Simulation summary

## trigonal Nb2N in #162, substitutional Sb impurity at the Nb site
DFT-r2SCAN results
Bader charge of Sb: -0.24 e
magnetic moment of Sb: 0 μB
relaxation volume: 5.4 Å³
shortest Sb-N distance: 2.34 Å
shortest Sb-Nb distance: 2.87 Å